Simulation summary

- InGaZnO<sub>4</sub> (amorphous), Ga atom (bonded to 4 O; 3.95 Å from the defect) at an O vacancy holding one H (charge +1; as H on metal; the missing O was bonded to 1 Ga and 2 Zn; nearest metals Zn at 1.9 Å, Zn at 2.1 Å, Ga at 2.1 Å, Zn at 2.8 Å and In at 3.3 Å): LAK on r2SCAN geometries (remark: such values missed their lab check; a learned potential made the glass; includes a lasting rearrangement of the glass) quadrupole coupling C_Q of ⁷¹Ga -14.0 MHz